D022 NbPd<sub>3</sub>, (110) plane strained biaxially by +1.5% / MS0 / density of states within about 0.2 eV of the Fermi level: 0.440 states/eV per atom / mean Fermi velocity: 4.666 10⁵ m/s
2H-niobium disulfide, starting from the 2H polytype with trigonal prismatic coordination / r2SCAN+D3(BJ) / density of states within about 0.2 eV of the Fermi level: 0.892 states/eV per atom / shear modulus (Hill average): 24.94 GPa / Young's modulus (Hill average): 64.75 GPa / elastic constant C11: 183.1 GPa / elastic constant C12: 71.55 GPa / elastic constant C13: 9.08 GPa
Mg3Sc2Co2 (space group C2/m), -1.6% uniaxial strain along [001] / r2SCAN / density of states within about 0.2 eV of the Fermi level: 0.584 states/eV per atom / energy relative to the unstrained cell: 0.803 meV/atom / uniaxial stress, positive in tension: -0.881 GPa
Nb<sub>8</sub>Au (space group I4/mmm), +2% (001) biaxial strain, out-of-plane dimension fixed / HSE06 / density of states within about 0.2 eV of the Fermi level: 0.736 states/eV per atom / energy relative to the unstrained cell: 17.54 meV/atom / mean in-plane stress, positive in tension: 7.540 GPa
V5CuFe4 (space group P4/mmm) / AM05 / density of states within about 0.2 eV of the Fermi level: 1.195 states/eV per atom / spin polarisation near the Fermi level: 2.92 % / largest spin moment on one atom: 0.499 μB
Pb<sub>2</sub>Ge<sub>3</sub>C (space group P3m1) / BLYP / density of states within about 0.2 eV of the Fermi level: 0.203 states/eV per atom
FePd<sub>4</sub>Ni<sub>4</sub> (space group C2/m) / PBEsol / density of states within about 0.2 eV of the Fermi level: 1.140 states/eV per atom / spin polarisation near the Fermi level: -71.38 % / shear modulus (Hill average): 83.77 GPa / Young's modulus (Hill average): 221.7 GPa / largest spin moment on one atom: 3.119 μB / Poisson's ratio (Hill average): 0.323
cubic barium nickelate, in the unit cell of SrNiO<sub>3</sub> / HSE12s / density of states within about 0.2 eV of the Fermi level: 0.227 states/eV per atom / largest spin moment on one atom: 1.308 μB